rev-vdW-DF2 predicts that atomic I adsorbed on Si-terminated C54-TiSi2(111) has a shortest bond from adsorbate I to surface Si of 2.68 Å and a shortest bond from adsorbate I to surface Ti of 3.03 Å.